{"formula": "Co_3/SiO2(101) (α-cristobalite, 2.4 OSiMe3 nm⁻², 2.4 OH nm⁻²)", "case": "unreacted on the surface", "xc": "rev-vdW-DF2", "remark": "the same calculation in r2SCAN+rVV10 missed its lab check; may include a change of the surface itself; an atom lies within the surface; rests on an intact structure that is metastable against reacting with the surface; the flat form isn't level", "energy of the heaped or upright form less the flat-lying form [eV]": 0.13}